Simulation summary

At the r2SCAN level, Li-site Ni in ferroelectric TaLiO3 (R3c) shows a number of unpaired electrons (q = +3) of 0.0, a number of unpaired electrons (q = +2) of 1, a number of unpaired electrons (q = +1) of 2, a number of unpaired electrons (q = -1) of 0.0, a Ni local moment for q = +2 (PAW sphere) of 0.89 Bohr magnetons and a Ni local moment for q = +1 (PAW sphere) of 1.65 Bohr magnetons.
According to LAK with a full core hole on r2SCAN geometries, an O atom (neighbours Ga at 1.80 Å (which has 4 O), Ga at 1.81 Å (4 O)) in a-InGaZnO (In:Ga:Zn = 1:4:1) (quenched configuration 4, free of defects, after an energy-lowering rearrangement, broadening width 1 eV, measured ZnO peak used as the energy calibration standard) (remark: not checked against measurements; a learned potential made the glass) has a maximum cross-section σ_max of the 1st of 3 O K-edge absorption peaks of 1.13 Mb, a X-ray absorption cross-section σ at the 2nd of 3 O K-edge peaks of 0.70 Mb and an O K-edge NEXAFS cross section at the 3rd of 3 maxima of 0.34 Mb.
According to r2SCAN, an In atom (bonded to 4 O and 1 H; to 6 O without the defect; 2.22 Å from the defect) at an O vacancy holding two H (charge 0; as two H on metals; the missing O was bonded to 4 In; nearest metals In at 2.1 Å, In at 2.2 Å, In at 2.3 Å, In at 2.4 Å and Ga at 3.2 Å) in amorphous In-Ga-Zn oxide (In:Ga:Zn = 4:1:1) (remark: such values missed their lab check, which had only other elements; a learned potential made the glass) has a C_Q(¹¹⁵In) of -238 MHz and a quadrupolar asymmetry of 0.25.
According to r2SCAN, a pair made of Si-site Hf and Si-site Mg in beta-Si3N4 (P63/m) (net charge -2 e) (remark: such values missed their lab check) has an initial-state N 1s core-level binding energy shift relative to the pristine crystal for an atom 3.3 Å from the defect center of -1.42 eV, an initial-state chemical shift of the Si 2p binding energy with respect to the defect-free host, averaged over 2 atoms located 3.4 Å from the center of the defect of -1.06 eV, an initial-state Si 2p core-level binding energy shift relative to the pristine crystal for an atom 3.8 Å from the defect center of -0.90 eV and an initial-state chemical shift of the Si 2p binding energy with respect to the defect-free host, averaged over 2 atoms located 4.3 Å from the center of the defect of -1.30 eV.
At the optB88-vdW//rev-vdW-DF2 level, N2O* dissociation to NO* + N* on CH2CHCH2/Mo(110) with 2.7 CH2CHCH2 species/nm² (1.12 nm² surface supercell) (remark: the same calculation in rev-vdW-DF2 missed its lab check on clean surfaces' barriers; the clean surface's value is doubtful) shows a transition-state energy relative to that on the clean surface, both referenced to the gas phase of -0.28 eV.
At the rev-vdW-DF2 level, an ordered monolayer of the phosphonic acid C6H6F9O3P (R-PO(OH)2 → RPO3H* + ½ H2, R = 1H,1H,2H,2H-perfluorohexyl) on pristine (111) facet of Al (surface density 3.63 molecules per nm², 1 in each cell) shows a total number of gauche linkages in the tails of 0 per cell, an average number of bonds formed with the substrate of 2 per molecule and a mean bond length between adsorbate O and surface Al of 1.93 Å.
According to PBEsol on r2SCAN geometries, a Mn interstitial defect in ZrSi2 (Cmcm) (remark: not checked against measurements) has a solution energy of Mn relative to bulk Mn of -0.59 eV.
According to r2SCAN, a Zn atom (bonded to 4 O at 1.91 to 1.96 Å) in a-InGaZnO (In:Ga:Zn = 3:1:1) (defect-free quenched configuration #6) (remark: such values missed their lab check; a learned potential made the glass) has a ⁶⁷Zn quadrupole coupling C_Q (eQV_zz/h) of -14.8 MHz and a quadrupolar asymmetry of 0.77.
According to HSE06, S on O's site in HfZrO4 (Pc) (polar orthorhombic phase, Hf and Zr in alternate (001) planes, charge -1, spin 1/2, on the O site with 1 Hf and 2 Zr at a mean 2.11 Å, about C1 symmetry, nucleus: Zr with 6 O at 2.10 to 2.38 Å and 1 S at 2.37 Å, with the most spin) (remark: not checked against measurements) has an e²qQ/h (⁹¹Zr) of -47.3 MHz and a η_EFG of 0.70.
At the r2SCAN+rVV10//rev-vdW-DF2 level, the reaction H2* + Cl* → HCl* + H* on Al-terminated D023-ZrAl3(110) (remark: the same calculation in rev-vdW-DF2 missed its lab check; DFT didn't follow the whole path) shows an E_TS − E_IS, with the reactants adsorbed separately as the initial state of 1.57 eV.
According to r2SCAN+rVV10//rev-vdW-DF2, Ru(Me-amd)2(CO)2 adsorbed on Ru(0001) precovered with 5.0 CH3 per nm² (1.59 nm² cell, Me-amd: N,N'-dimethylacetamidinate) (remark: the same calculation in rev-vdW-DF2 missed its lab check on clean surfaces) has an adsorption energy E_ads (negative = bound) of -2.63 eV.
According to r2SCAN with HSE06 band edges + a polaron self-interaction correction, Zn-site Ag in ordered Mg0.125Zn0.875Se (F-43m) (ordered-alloy cell, site 4b, Se coordination number 4, mean interatomic distance to these Se atoms 2.47 Å) (remark: less sure for a partly filled d or f shell; may be too deep; the host's gap may be too narrow; this method missed its lab check) has an E(-1/0) - E_VBM of 0.81 eV and an E_CBM - E(-1/0) of 1.68 eV.